Simulation summary

clean (100) surface of silicon with p(2×2) ordering of buckled dimers, surface Si atom (bonded to H and 3 Si; 0.3 Å below the adsorbate-free surface's top heavy atom) beside reacted HI (split into I (on Si) and H (on Si)), adsorbed at a surface density of 0.85 × 10¹⁴ per cm² by r²SCAN+rVV10 (remark: other products may be lower) → bond length Si-H 1.49 Å, shortest bond length Si-Si 2.36 Å, longest bond length Si-Si 2.41 Å